Calculated properties

PBE0 predicts that trigonal Zn₂PI [P3m1] has a calculated VBM–CBM gap of 2.28 eV.